DFT results

[r2SCAN+rVV10] SrSbF (P21/m): imaginary dielectric function ε_2 (interband only) at 3 eV = 2.6, imaginary dielectric function ε_2 (interband only) at 5 eV = 5.4